Ag2PbCl4 (C2/m, monoclinic) was studied in r2SCAN meta-GGA, where its mean first-shell distance at the Cl site equals 2.692 Å. Within HSE06+D3, TeCl3 (Cm) is found to have a mean first-shell distance at the Cl site of 2.532 Å. Within DFT (PBEsol), CsSnCl2Br (Cm, monoclinic) is found to have a mean first-shell distance at the Cl site of 2.674 Å. Within r2SCAN meta-GGA, Li2PbCl4 (C2/m) is found to have a mean first-shell distance at the Cl site of 2.396 Å. MoO2Cl2 (Cc, monoclinic) was studied in r²SCAN+rVV10, where its mean first-shell distance at the Cl site equals 2.293 Å. K2InCl5 (C2) was studied in HSE06 hybrid DFT, where its mean first-shell distance at the Cl site equals 2.470 Å. CsPdCl3 (C2/m, monoclinic) was studied in HSE06 hybrid DFT, where its mean first-shell distance at the Cl site equals 2.303 Å.